Simulation summary

Task: estimate the ωB97M-V//ωB97X-D3(BJ) result for Br atom elimination from ReBr5 upon gas-phase electron capture to leave the ReBr4⁻ anion (remark: not checked against measurements; far from the other functionals).
Answer: thermochemical threshold Eth(0 K) -1.84 eV

Q: What does ωB97M-V//ωB97X-D3(BJ) give for the gas-phase dissociation B(OiPr)2⁺ → B(OiPr)⁺ + OiPr (remark: not checked against measurements)?
A: The ΔE_diss(0 K) is 6.80 eV.

Task: estimate the r²SCAN on HSE06 geometries result for the Zn_{Ga} defect in InGaZnO4 (P2/m) (Ga and Zn ordered in rows, charge 0, spin 1/2, about Cs symmetry, nucleus: O with 1 Ga at 1.94 Å and 3 In at 2.21 to 2.25 Å, 2.73 Å from the atom with the most spin) (remark: in a test radical the isotropic part was over 25% off the all-electron value).
Answer: ¹⁷O isotropic hyperfine coupling constant -0.38 MHz and ¹⁷O dipolar hyperfine coupling T (A∥ = a_iso + 2T) -4.00 MHz

Task: estimate the r2SCAN meta-GGA result for interstitial C at the Si-terminated CoSi2(111)/Ru(0001) coincidence interface (one solute atom per 0.86 nm², matched at 7:13 surface cells, rotated by 5.2°, Ru strained by 2% and 2%) (remark: this method missed its lab check; an idealized interface, with no sites tried inside the Ru; the conductor would break within itself first).
Answer: Δ(2γ_int) per solute atom in the Rice-Wang model, solute on the CoSi2 fracture surface (negative = embrittling) 1.31 eV and segregation-induced change in W_sep per unit area (solute staying on the CoSi2 fracture surface) 0.25 J m⁻²

Q: What does rev-vdW-DF2 on r²SCAN+rVV10 geometries give for one Ne atom in amorphous-phase Si3N4 (at one cell's lowest site, centred 2.59 Å from the nearest atom of the undisturbed glass, closest contact Ne to N 2.63 Å) (remark: not checked against measurements; a learned potential made the glass)?
A: The insertion energy (from the gas phase, negative when bound) is 0.29 eV.

Task: estimate the HSE06 on r²SCAN geometries result for an O atom (bonded to 1 In, 1 Ga and 1 Zn at 1.84 to 2.13 Å) in In-Ga-Zn oxide (amorphous, 3:1:2 metal atomic ratio) (defect-free, quenched sample 2) (remark: such values missed their lab check; a learned potential made the glass; the sign means little, as η is near 1).
Answer: ¹⁷O C_Q 5.32 MHz

Q: What does r²SCAN+rVV10 with PBEsol's Born charges and ε∞ give for a TiO2/SiO2 superlattice (rutile phase, (110) stacking) (2 and 1 cation planes in turn, stress-free, space group Cmcm, the ideal rutile cell's axes a ≤ b, single domain at 0 K and fixed strain) (remark: this method missed its lab check; functionals give different space groups; one mode may be slightly unstable; undoped rutile TiO2 comes out much too soft)?
A: The isotropic average of the static dielectric tensor is 78.5, the out-of-plane static dielectric constant is 34.0, the static κ along the a axis is 42.5, the b-axis static k value is 42.5 and the static permittivity εc is 150.

Task: estimate the optB88-vdW//rev-vdW-DF2 result for the splitting of SiI2OCH(CH3)2* into CH3CH(CH3)O* and SiI2* on the C54-TiSi2(111) surface with silicon as the outermost layer (remark: not checked against measurements).
Answer: energy change of the surface reaction, each species adsorbed on its own 0.33 eV

Q: What does rev-vdW-DF2 give for neighbouring S vacancies within a single S atomic plane of free-standing monolayer 1T-PtS2?
A: The equilibrium charge state at midgap is 0.00 e.

Q: What does HSE06-D3(BJ)//r²SCAN+rVV10 give for the reaction O-GaMe2* + O → O-GaMe(CH2)* + OH (hydrogen abstraction by a radical; following O-H* + GaMe3 → O-GaMe2* + CH4; the grafted Ga is bonded to one O and one OH of the surface) on hydroxylated β-Ga2O3(010) with 5.8 terminal and 5.8 bridging OH/nm² (1.37 nm² cell) (remark: not checked against measurements; a spin crossing wasn't calculated; its electronic state is in doubt)?
A: The backward barrier from the adsorbed products is 0.67 eV and the maximum uphill energy along the full pathway through desorption, from any state to any later one is 0.48 eV.

Q: What does r²SCAN with semicore states give for an In atom (bonded to 5 O at 2.12 to 2.18 Å) in In2O3 with an amorphous structure (defect-free, quenched sample 1) (remark: such values missed their lab check, which had only other elements; a learned potential made the glass; the sign means little, as η is near 1)?
A: The C_Q (e²qQ/h) of ¹¹⁵In is 169 MHz.

Q: What does HSE06 at r²SCAN's lattice give for the Si_{Hf}–C_{O} center in monoclinic HfO2 (charge +4, at a 3-fold site of O, C1 symmetry)?
A: The interatomic distance d_C–O from the defect C, averaged over 2 adjacent O atoms is 1.271 Å and the interatomic distance d_Si–O from the defect Si, averaged over 2 adjacent O atoms is 1.717 Å.